Formula, Space group, Functional, Remark, Formation energy [eV atom⁻¹]
C4H24Cl2N8NiO8Te4, P-1, r2SCAN+rVV10, doubtful: it includes the strain energy of another functional's geometry, -0.28